DFT results

We ran r²SCAN on the (010) face of MgCdZn2Se4 (Cm, #8) (10.3 Å film) and found that its E_vac − E_VBM is 6.05 eV.
We ran r²SCAN on a freestanding sheet of Y2OBr2 and found that its E_vac − E_VBM is 4.31 eV.
We ran HISS on a neutral O vacancy in a sheet of CaOCl (24-atom cell) and found that its E_vac − E_VBM is 9.34 eV.
We ran rVV10 on a sheet of YHSe2 (P21/m) (1 layer) and found that its E_vac − E_VBM is 6.00 eV.
When the (100) face of cesium tetrafluoroantimonate(III) (C2, #5) (7.5 Å film) is calculated with LDA, the E_vac − E_VBM is 6.90 eV.
When the V_Se× defect (next to 2 Hf and 1 Sn) in a sheet of HfSn2S2Se4 (27-atom cell) is calculated with PBEsol, the E_vac − E_VBM is 5.71 eV.
When InAs (F-43m) is measured, the ionisation energy is 5.31 eV (photothreshold). We ran PBEsol on the (001) surface of InAs (P42/mnm) (10.8 Å film) and found that its E_vac − E_VBM is 4.84 eV.
We ran PBEsol on the (100) face of Cs4TeHI (I4mm, #107) (5.6 Å film) and found that its E_vac − E_VBM is 2.90 eV.
We ran r²SCAN+D3(BJ) on a sheet of InGaSeTe (P3m1) (3 layers) (remark: doubtful) and found that its E_vac − E_VBM is 5.54 eV.
When the (11-20) surface of BeHgS2 (R3m) (5.6 Å film) is calculated with LDA, the E_vac − E_VBM is 6.09 eV.
We ran HISS on a sheet of Hf3ZrS2Se6 (Pm) (1 layer) and found that its E_vac − E_VBM is 6.60 eV.
When the (100) face of barium thioaluminate (P4/nbm, #125) (11.5 Å film) is calculated with r²SCAN+SOC, the E_vac − E_VBM is 6.42 eV.
When a freestanding sheet of Cu2CrS4 is calculated with HISS, the E_vac − E_VBM is 6.29 eV.
When the (010) face of Sr2Zn3O5 (Immm, #71) (8.4 Å film) is calculated with LDA, the E_vac − E_VBM is 4.33 eV.
We ran PBEsol on the (001) face of AgBS2 (C2/c, #15) (9.2 Å film) and found that its E_vac − E_VBM is 5.95 eV.
We ran LDA on the (11-20) surface of Ba2TlPCl2 (P-6m2) (6.7 Å film) and found that its E_vac − E_VBM is 2.94 eV.